DFT results

r2SCAN+rVV10 predicts that AgInS2 (103) grown on AgInSe2 (103), lattice match 3 (remark: not checked against measurements) has a valence band offset E_v(AgInS2) − E_v(AgInSe2) of -0.24 eV and a conduction band offset E_c(AgInS2) − E_c(AgInSe2) of 0.21 eV.

r2SCAN+rVV10 gives a TaC (100)/LuN (100) stack a shortest distance across the interface of 2.03 Å and a potential step due to the interface dipole of 0.89 eV.

r2SCAN with hybrid band edges gives a-Ca0.6Hf0.4O1.4 on a 4H-SiC substrate (remark: a learned potential made the glass; this method failed a lab check: barrier for electrons) a conduction band discontinuity (barrier for electrons) of 0.109 eV.

r2SCAN+rVV10 gives a ZrH2 (101)/RuP2 (010) stack a shortest distance across the interface of 1.94 Å and a potential step due to the interface dipole of -1.29 eV.

r2SCAN+rVV10 gives P-6m2 TaN(10-10) on P63/mmc InSe(0001) (remark: this method failed a lab check: work of separation) a work of separation (WoS) of 0.32 J m⁻².

r2SCAN+rVV10 with dielectric-dependent hybrid r2SCAN band edges gives GaSb (110) grown on AlInAs2 (100) [zincblende (110)] (remark: not checked against measurements) a valence band offset E_v(GaSb) − E_v(AlInAs2) of 0.97 eV and a conduction band offset E_c(GaSb) − E_c(AlInAs2) of -0.05 eV.

r2SCAN+rVV10 with HSE06 band edges predicts that the interface between TiAl (101) and AlF3 (11−20) has a φ_Bn of 2.75 eV.

r²SCAN predicts that Pd5In3 in contact with 4H-SiC (000-1) has an interfacial energy per unit area (γ_int) of 1.22 J m⁻².

r2SCAN+rVV10 predicts that P6/mmm TaB2(10-12) on P4/nmm SrTiN2(001) has a shortest distance across the interface of 1.54 Å and a potential step due to the interface dipole of 2.61 eV.

r²SCAN predicts that IrSn2 in contact with CdTe (001) has an interfacial energy per unit area (γ_int) of 0.88 J m⁻².

r2SCAN+rVV10 with HSE06 band edges predicts that the Pr (0001)/AlTaO4 (010) interface (remark: this method failed a lab check: a barrier's change between two metals on one substrate; 4f levels left out) has a φ_Bn of 0.57 eV and a φ_Bp of 4.42 eV.

r²SCAN gives a-La0.9B0.1O1.5 on a 4H-SiC substrate (remark: a learned potential made the glass) a density of the insulating layer of 5.810 g/cm³ and an insulator ε_∞ of 3.988.

r2SCAN with hybrid band edges predicts that a-Ge0.6Zr0.4O2 on a 1L WS2 substrate (remark: a learned potential made the glass; this method failed its lab check) has a conduction band discontinuity (barrier for electrons) of 1.035 eV and a valence band discontinuity (barrier for holes) of 3.21 eV.

r2SCAN+rVV10 with HSE06 band edges predicts that the NiSi2 (110)/cubic LaAlO3 (110) interface (remark: this method failed a lab check: a barrier's change between two metals on one substrate) has a φ_Bn of 1.28 eV and a φ_Bp of 3.59 eV.

r2SCAN+rVV10 with HSE06 band edges gives the ScGe2 (010)/Cu3TaS4 (100) interface (remark: this method failed a lab check: a barrier's change between two metals on one substrate) a φ_Bn of 0.44 eV and a φ_Bp of 2.40 eV.

r2SCAN+rVV10 gives P-3m1 PdTe2(0001) on I-43d Bi4Ge3O12(110) a shortest distance across the interface of 2.21 Å and a potential step due to the interface dipole of 0.41 eV.

r2SCAN+rVV10 gives P6422 TaSi2(10-10) on P-4m2 InGaP2(100) [zincblende (110)] a shortest distance across the interface of 2.39 Å and a potential step due to the interface dipole of -0.82 eV.

r2SCAN+rVV10 gives a cubic GeTe (110)/ZrSiO4 (100) stack a work of separation (WoS) of 0.70 J m⁻², a shortest distance across the interface of 2.03 Å and a potential step due to the interface dipole of 0.13 eV.

r2SCAN+rVV10 with HSE06 band edges predicts that the Ta5Si3 (211)/MgB9N (10-11) interface (remark: this method failed a lab check: a barrier's change between two metals on one substrate) has a φ_Bn of 0.91 eV and a φ_Bp of 1.44 eV.

r²SCAN gives a crystalline TaTl/a-HfO2 stack, interfacial oxygen 2 nm⁻² (remark: a learned potential made the glass) a metal work function after separation from the dielectric of 4.426 eV and an unrelaxed work of separation of 2.126 J m⁻².

r²SCAN gives V2Ga5 in contact with GaSb (100) an interfacial energy per unit area (γ_int) of 1.13 J m⁻².

r²SCAN predicts that crystalline Mo3TiN4 on amorphous Al2O3 with 2 O/nm² between them (remark: a learned potential made the glass; this method failed its lab check) has an effective metal work function of 4.279 eV.

r²SCAN predicts that Ni3Ge in contact with BAs (110) has an interfacial energy per unit area (γ_int) of 1.00 J m⁻².

r²SCAN gives TaIr in contact with InAlP2 (001) an interfacial energy per unit area (γ_int) of 0.86 J m⁻².

r2SCAN+rVV10 predicts that the interface between AgMg (110) and Sr2TiO4 (001) (remark: this method failed a lab check: a work of adhesion's change between two substrates) has an interfacial cleavage energy of 1.03 J m⁻², a W_adh (upper limit 2 × metal surface energy) of 1.03 J m⁻² and a contact angle θ of 93 °.

r2SCAN with HSE06 band edges predicts that ZrVSi in contact with 6H-SiC (0001) (remark: this method failed its lab check) has a φ_Bn of 1.40 eV and a φ_Bp of 1.51 eV.

r2SCAN+rVV10 with HSE06 band edges gives Amm2 BaTiO3(010) on F-43m GaAs(110) a valence band offset E_v(BaTiO3) − E_v(GaAs) of -3.47 eV and a conduction band offset E_c(BaTiO3) − E_c(GaAs) of -1.26 eV.

r²SCAN gives amorphous SiO2/largely crystalline HfO2 with an oxide layer of 75% V and 25% Zr (remark: a learned potential made the glass) a ΔVt of -0.141 V, an extra thickness of 3.387 Å and a formation energy per cation from the crystalline oxide of -0.094 eV.

r2SCAN+rVV10 with HSE06 band edges predicts that monoclinic Al2O3 (100) grown on PbZrO3 (001) has a valence band offset E_v(Al2O3) − E_v(PbZrO3) of -0.82 eV and a conduction band offset E_c(Al2O3) − E_c(PbZrO3) of 2.29 eV.

r2SCAN+rVV10 predicts that Nb(110) on LiF(110) (rock salt structure) (remark: this method failed a lab check: a work of adhesion's change between two substrates) has an interfacial cleavage energy of 0.66 J m⁻², a W_adh (upper limit 2 × metal surface energy) of 0.66 J m⁻² and a contact angle θ of 137 °.

r2SCAN+rVV10 with HSE06 band edges gives perovskite CaSnO3 (100) grown on Gd2O3 (110) (remark: 4f levels left out) a valence band offset E_v(CaSnO3) − E_v(Gd2O3) of -1.49 eV and a conduction band offset E_c(CaSnO3) − E_c(Gd2O3) of -2.67 eV.

r2SCAN with HSE06 band edges gives crystalline Ti on amorphous HfO2 with 7 O/nm² between them (remark: a learned potential made the glass; doubtful) a φ_Bp of 4.232 eV.